Q: What does r2SCAN give for a Zr<sub>5</sub>Sn<sub>2</sub>C<sub>3</sub>(10-11) slab (space group R-3m) (top layer Zr, then C, Sn, Zr and Zr)?
A: The work function is 3.32 eV.

Q: What does r2SCAN give for a Ta<sub>5</sub>Si(001) slab (space group Cmmm) (top layer a half layer of Ta<sub>2</sub>Si, then 3 Ta)?
A: The tensile surface stress averaged over directions is 3.0 N/m.